Q: What does SevenNet-l3i5 (machine-learned potential) give for Mn<sub>2</sub>PbO<sub>6</sub> [P-31m, #162] (remark: not the ground state)?
A: The mean atomic volume is 11.4 Å^3/atom.

Task: estimate the vdW-DF3-opt2 result for Ga<sub>2</sub>MgSe<sub>4</sub> [R-3m, #166].
Answer: mean atomic volume 24.3 Å^3/atom

Q: What does PBEsol give for In<sub>6</sub>NbTiSc<sub>4</sub> [I4/mmm, #139] (remark: doubtful: two programs disagree under PBEsol)?
A: The electronic density of states near the Fermi level (within about 0.4 eV) is 0.684 states/eV per atom.

Task: estimate the HSE06 result for Ga<sub>3</sub>In<sub>4</sub>N<sub>3</sub>As<sub>4</sub> [R3m, #160].
Answer: enthalpy of formation -0.01 eV atom⁻¹

Q: What does r²SCAN+rVV10 give for vacancy-ordered double perovskite ZrCs<sub>2</sub>Br<sub>6</sub> (remark: doubtful)?
A: The hole effective mass (harmonic mean over directions) is 1.228 m₀.

Task: estimate the r2SCAN result for HfFe5 [F-43m] (+3.6% uniaxial strain along [110], other dimensions held).
Answer: electronic density of states near the Fermi level (within about 0.2 eV) 0.362 states/eV per atom, spin polarisation in the vicinity of the Fermi level -17.37 %, largest single-site spin moment (m<sub>max</sub>) 3.080 Bohr magnetons, strain-induced change in total energy 14.86 meV atom⁻¹ and uniaxial stress (+ tensile, − compressive) 9.459 GPa

Q: What does MACE-MPA-0 (machine-learned potential) give for Hf3TiPd2 [P4mm] (-0.8% biaxial strain in the (001) plane)?
A: The mean atomic volume is 18.6 Å^3/atom.

Task: estimate the r²SCAN50+SOC result for Ag<sub>2</sub>BaBr<sub>8</sub> [I422, #97] (+2% axial strain along [110] at fixed cross-section) (remark: doubtful: it relaxed to a cell whose proportions differ from the given one's by over 8%).
Answer: strain-induced change in total energy 1.027 meV atom⁻¹ and uniaxial stress (+ tensile, − compressive) 0.475 GPa

Q: What does LAK give for kesterite CdCu<sub>2</sub>GeS<sub>4</sub> [I-4, #82] (remark: doubtful: it includes the strain energy of another functional's geometry)?
A: The enthalpy of formation is -0.60 eV atom⁻¹.

Task: estimate the HISS result for Ag<sub>4</sub>BC [P4/mmm, #123].
Answer: minimum optical phonon frequency ω<sub>min</sub> at the Γ point (imaginary modes negative) -34.09 cm-1

Task: estimate the MS-PBEl result for ScInGaAl [Pmmm].
Answer: electronic density of states near the Fermi level (within about 0.2 eV) 0.426 states/eV per atom

Q: What does PBEsol give for Ba<sub>2</sub>N<sub>2</sub>Br [C2/c, #15] (remark: without LO-TO splitting)?
A: The highest optical phonon frequency at Γ is 1311 cm-1.